Simulation summary

compound  case  theory  remark  result
distorted form of the adsorbate-free c-TaN(100) surface  surface N atom (bonded to 4 Ta, and to Si of the adsorbate; 0.6 Å below the adsorbate-free surface's top heavy atom) beside reacted SiCl2 (split into ClSi (on N and Ta) and Cl (on Ta)), adsorbed at a surface density of 0.65 × 10¹⁴ per cm²  PBEsol ΔSCF on r2SCAN+rVV10 geometries  its lab check passed, but had no case like this; the thin slab distorts; the surface is metastable, as it has a lower form; includes a rearrangement of the slab; the slab is probably too thin, so it may be 0.4 eV off; other products may be lower  N 1s core-level binding energy relative to E_F (calibrated against one experimental peak) 397.16 eV; XPS chemical shift of N 1s from the substrate component -1.47 eV
ZrO2(-111) (monoclinic, clean surface)  N atom (bonded to N and C, and to Zr of the surface) of intact adsorbed benzotriazole, adsorbed at a surface density of 0.75 × 10¹⁴ per cm²  HSE06 ΔSCF on r2SCAN+rVV10 geometries  its lab check passed, but had no case like this; less sure, as electrons probably drifted into a level that the hole pulls down  binding energy E_b of the nitrogen 1s level with respect to the vacuum level of the surface without adsorbates (calibrated to one measured line) 406.03 eV
AlN(10-10), with one F on each top Al and one H on each top N  N atom (bonded to 2 C and Hf; one of 3 alike) of intact adsorbed Hf(NMe2)4, adsorbed at a surface density of 1.08 × 10¹⁴ per cm²  r2SCAN ΔSCF on r2SCAN+rVV10 geometries  its lab check passed, but had no case like this  binding energy E_b of the nitrogen 1s level with respect to the vacuum level of the surface without adsorbates (calibrated to one measured line) 403.59 eV; XPS chemical shift of N 1s from the substrate component 0.14 eV; initial-state term of ΔE_B(N 1s) relative to the substrate line -0.46 eV; final-state component of the N 1s CLS (referenced to the substrate line) 0.60 eV
α-cristobalite SiO2(101) with 4.9 single silanols per nm²  N atom (in a molecule with no bond to the surface; bonded to 2 H and Si; accepting an H bond from O, donating an H bond to O) of intact adsorbed SiMe3(NH2), coverage 0.61 per nm²  HSE06 ΔSCF on r2SCAN+rVV10 geometries  its lab check passed, but had no case like this  binding energy E_b of the nitrogen 1s level with respect to the vacuum level of the surface without adsorbates (calibrated to one measured line) 404.35 eV
β-Si3N4(0001) with 6.0 NH2 and 6.0 NH per nm²  N atom (in a molecule with no bond to the surface; bonded to C and W; one of 2 alike) of intact adsorbed W(NtBu)2(NMe2)2, coverage 0.67 per nm²  HSE06 ΔSCF on r2SCAN+rVV10 geometries  its lab check passed, but had no case like this  binding energy E_b of the nitrogen 1s level with respect to the vacuum level of the surface without adsorbates (calibrated to one measured line) 401.41 eV; XPS chemical shift of N 1s from the substrate component 0.97 eV
HfO2(-111) (monoclinic, clean surface)  N atom (in C2H6N; bonded to 2 C, and to Hf of the surface; N-C 1.47 Å, N-surface Hf 2.14 Å) of the adsorbed product of the step Hf(NMe2)3* → Hf(NMe2)2* + NMe2* (earlier: Hf(NMe2)4 dissociates at its bond to NMe2), adsorbed at a surface density of 0.76 × 10¹⁴ per cm²  PBEsol ΔSCF on r2SCAN+rVV10 geometries  its lab check passed, but had no case like this; the product may have lower forms  binding energy E_b of the nitrogen 1s level with respect to the vacuum level of the surface without adsorbates (calibrated to one measured line) 403.16 eV
bare Mo(110) surface  N atom (bonded to 2 C and Hf) of intact adsorbed Hf(NEt2)4, adsorbed at a surface density of 0.65 × 10¹⁴ per cm²  PBEsol ΔSCF on r2SCAN+rVV10 geometries  its lab check passed, but had no case like this; the hole is probably overscreened in this small cell; a charge-transfer final state, so the main line may lie higher  N 1s core-level binding energy relative to E_F (calibrated against one experimental peak) 398.13 eV
bare, unpassivated (100) TiN  N atom (in C4H12HfN2; bonded to 2 C and Hf, and to Ti of the surface) of the adsorbed product of the step Hf(NMe2)3* → Hf(NMe2)2* + NMe2* (earlier: Hf(NMe2)4 dissociates at its bond to NMe2), adsorbed at a surface density of 0.86 × 10¹⁴ per cm²  RPBE ΔSCF on r2SCAN+rVV10 geometries  its lab check passed, but had no case like this; the program warned about the relaxation's electronic state; the product may have lower forms  N 1s core-level binding energy relative to E_F (calibrated against one experimental peak) 398.90 eV; XPS chemical shift of N 1s from the substrate component 1.68 eV
pristine p(2×2)-reconstructed Ge(100) with buckled dimers  N atom (in C6H18N3Ti; bonded to 2 C and Ti; one of 2 alike) of the adsorbed product of the step Ti(NMe2)4 → Ti(NMe2)3* + NMe2*, adsorbed at a surface density of 0.78 × 10¹⁴ per cm²  PBEsol ΔSCF on r2SCAN+rVV10 geometries  its lab check passed, but had no case like this; the product may have lower forms  binding energy E_b of the nitrogen 1s level with respect to the vacuum level of the surface without adsorbates (calibrated to one measured line) 403.27 eV
SiO2 on the polar faces of 4H-SiC  added N atom (bonded to 3 C at 1.57 to 1.58 Å; 1.1 Å into the 4H-SiC from the interface at the Si face (0001) of 4H-SiC) at a Si dangling bond (backed by three C) with N in place of the Si (charge 0; 1.1 Å into the 4H-SiC from the interface at the Si face (0001) of 4H-SiC) in a stack  PBEsol ΔSCF on HSE06 geometries  atoms' shifts narrowly missed their lab check; one small model of the interface  N 1s core-electron binding energy (CEBE) from the 4H-SiC VBM, with one-line calibration to experiment 398.28 eV
W(110)-(2×1)-O (θ = 1/2, 3-fold hollow sites)  N atom (in C6H18N3Ti; bonded to 2 C and Ti; one of 2 alike) of the adsorbed product of the step Ti(NMe2)4 → Ti(NMe2)3* + NMe2*, adsorbed at a surface density of 0.88 × 10¹⁴ per cm²  RPBE ΔSCF on r2SCAN+rVV10 geometries  its lab check passed, but had no case like this; the product may have lower forms  N 1s core-level binding energy relative to E_F (calibrated against one experimental peak) 397.88 eV
Si(100)-(2×1), with one OH and one H on each dimer, and every OH on the same side of the row  N atom (in C6H19AlN3; bonded to 2 C and Al; accepting an H bond from O) of reacted Al(NMe2)3 (turned into C6H19AlN3 (with H from the slab, on O)), coverage 0.85 per nm²  r2SCAN ΔSCF on r2SCAN+rVV10 geometries  its lab check passed, but had no case like this; the surface is metastable, as it has a lower form; other products may be lower  binding energy E_b of the nitrogen 1s level with respect to the vacuum level of the surface without adsorbates (calibrated to one measured line) 402.73 eV
hydroxylated h-La2O3(0001) with 10.0 OH nm⁻²  N atom (in C6H19N3OTa; bonded to 2 C and Ta) of the adsorbed product of the step O-Ta(NMe2)4* + H2O → O-Ta(NMe2)3(OH)* + HNMe2 (earlier: Ta(NMe2)5 binds at O-H and loses NMe2 as HNMe2), adsorbed at a surface density of 0.83 × 10¹⁴ per cm²  r2SCAN ΔSCF on r2SCAN+rVV10 geometries  its lab check passed, but had no case like this; one of several forms of this termination; the surface is metastable, as it has a lower form; the product may have lower forms; a little less sure, as it converged slowly  binding energy E_b of the nitrogen 1s level with respect to the vacuum level of the surface without adsorbates (calibrated to one measured line) 400.87 eV
bare Ta(110) surface  N atom (bonded to 5 Ta of the surface) of reacted NO (split into N (on Ta) and O (on Ta)), adsorbed at a surface density of 0.81 × 10¹⁴ per cm²  RPBE ΔSCF on r2SCAN+rVV10 geometries  other products may be lower  N 1s core-level binding energy relative to E_F (calibrated against one experimental peak) 397.20 eV
TiN(111)/o-Hf0.5Zr0.5O2/TiN(111) heterostructure with extra O at an areal density of 5.6 nm⁻²  N atom (bonded to 5 Ti at 2.01 to 2.17 Å and 1 La at 2.37 Å; bonded to the added La; 1.2 Å into the electrode from the electrode's outer plane that the polarization points towards) at La on Ti's site (0.3 Å outside the electrode's outer plane that the polarization points towards) in a stack  PBEsol ΔSCF on r2SCAN geometries  atoms' shifts narrowly missed their lab check; one small model of the interface; the oxide has a head-to-head domain wall  Fermi-level-referenced N 1s binding energy (calibrated with one measured line) 397.25 eV; N 1s core-electron binding energy (CEBE) minus its mean inside the electrode without the defect 0.01 eV; initial-state part of ΔE_B(N 1s) w.r.t. the mean E_B of interior electrode sites with the defect absent -0.09 eV; core-hole relaxation part of the N 1s chemical shift with respect to the average line inside the electrode in the pristine structure 0.10 eV
Si0.5Ge0.5(100) with every Si–Ge dimer saturated by OH (on Si) and H (on Ge), adjacent dimers in a row oppositely oriented  N atom (in C8H25N4Zr; bonded to 2 C and Zr; one of 3 alike) of reacted Zr(NMe2)4 (turned into C8H25N4Zr (with H from the slab, on O)), adsorbed at a surface density of 0.82 × 10¹⁴ per cm²  HSE06 ΔSCF on r2SCAN+rVV10 geometries  its lab check passed, but had no case like this; one random arrangement of the alloy; other products may be lower  binding energy E_b of the nitrogen 1s level with respect to the vacuum level of the surface without adsorbates (calibrated to one measured line) 402.14 eV
(0001)-oriented α-Al2O3 with its surface hydroxylated to 15.3 bridging OH per nm²  N atom (in C4H13AlNO; bonded to 3 C and Al) of the adsorbed product of the step O-AlH2(NEtMe2)* + H2O → O-AlH(OH)(NEtMe2)* + H2 (earlier: AlH3(NEtMe2) binds at O-H and loses H as H2), adsorbed at a surface density of 0.73 × 10¹⁴ per cm²  HSE06 ΔSCF on r2SCAN+rVV10 geometries  its lab check passed, but had no case like this; the product may have lower forms  binding energy E_b of the nitrogen 1s level with respect to the vacuum level of the surface without adsorbates (calibrated to one measured line) 404.22 eV
clean rutile TiO2(110) surface  N atom (in C2H6N; bonded to 2 C, and to Ti of the surface) of reacted Hf(NMe2)4 (split into C6H18HfN3 (on O and Ti) and C2H6N (on Ti)), adsorbed at a surface density of 0.87 × 10¹⁴ per cm²  PBEsol ΔSCF on r2SCAN+rVV10 geometries  its lab check passed, but had no case like this; other products may be lower  binding energy E_b of the nitrogen 1s level with respect to the vacuum level of the surface without adsorbates (calibrated to one measured line) 403.80 eV
bare Pd(111) surface  N atom (in C2H6N; bonded to 2 C, and to 2 Pd of the surface) of the adsorbed product of the step Ti(NMe2)4 → Ti(NMe2)3* + NMe2*, adsorbed at a surface density of 0.95 × 10¹⁴ per cm²  r2SCAN ΔSCF on r2SCAN+rVV10 geometries  its lab check passed, but had no case like this; the product may have lower forms  N 1s core-level binding energy relative to E_F (calibrated against one experimental peak) 397.85 eV
clean β-Ga2O3(010) slab  N atom (in C2H6N; bonded to 2 C, and to 2 Ga of the surface) of the adsorbed product of the step Hf(NMe2)4 → Hf(NMe2)3* + NMe2*, adsorbed at a surface density of 0.73 × 10¹⁴ per cm²  r2SCAN ΔSCF on r2SCAN+rVV10 geometries  its lab check passed, but had no case like this; the surface is metastable, as it has a lower form; the product may have lower forms  binding energy E_b of the nitrogen 1s level with respect to the vacuum level of the surface without adsorbates (calibrated to one measured line) 404.85 eV
bare Rh(111) surface  N atom (in NH; bonded to H, and to 3 Rh of the surface) of the adsorbed product of the step NH2* → NH* + H* (earlier: NH2 is adsorbed alone), adsorbed at a surface density of 1.01 × 10¹⁴ per cm²  PBEsol ΔSCF on r2SCAN+rVV10 geometries  the product may have lower forms  N 1s core-level binding energy relative to E_F (calibrated against one experimental peak) 397.86 eV
(010)-oriented monoclinic HfO2 between two (001)-oriented TiN electrodes with O added at an areal density of 3.7 nm⁻²  N atom (bonded to 5 Ti at 2.09 to 2.27 Å and 1 La at 2.87 Å; bonded to the added La; in the electrode's outer plane) at La on Hf's site (2.8 Å into the monoclinic HfO2(010) from the electrode's outer plane) in a stack  PBEsol ΔSCF on r2SCAN geometries  atoms' shifts narrowly missed their lab check; one small model of the interface  Fermi-level-referenced N 1s binding energy (calibrated with one measured line) 396.89 eV; N 1s core-electron binding energy (CEBE) minus its mean inside the electrode without the defect -0.48 eV; initial-state part of ΔE_B(N 1s) w.r.t. the mean E_B of interior electrode sites with the defect absent -0.40 eV; core-hole relaxation part of the N 1s chemical shift with respect to the average line inside the electrode in the pristine structure -0.08 eV
amorphous HfO2 on an amorphous In2O3 substrate  added N atom (bonded to 2 In at 2.05 to 2.08 Å and 2 Hf at 2.08 to 2.16 Å; 0.2 Å into the amorphous In2O3 from the interface) at an O vacancy with 2 N in place of 2 O beside it (charge +5; spin moment 1 μB; 0.7 Å into the amorphous In2O3 from the interface) in a stack  PBEsol ΔSCF on HSE06 geometries  atoms' shifts narrowly missed their lab check; one small model of the interface; the mean of any spin-split line; includes a wider rearrangement of the stack; an unsure alignment; atoms move off their sites; the defect has rebonded away from its first site  N 1s photoelectron binding energy E_b (from the a-In2O3 valence-band top, scale anchored to one experimental line) 394.74 eV
pristine (010) facet of Pnma NiSi (smallest lattice constant b)  N atom (in C8H24N4Ta; bonded to 2 C and Ta, and to Si of the surface) of reacted Ta(NMe2)5 (split into C8H24N4Ta (on Ni and Si) and C2H6N (on Ni and Si)), adsorbed at a surface density of 0.44 × 10¹⁴ per cm²  RPBE ΔSCF on r2SCAN+rVV10 geometries  its lab check passed, but had no case like this; the thin slab distorts; the surface is metastable, as it has a lower form; other products may be lower  N 1s core-level binding energy relative to E_F (calibrated against one experimental peak) 399.70 eV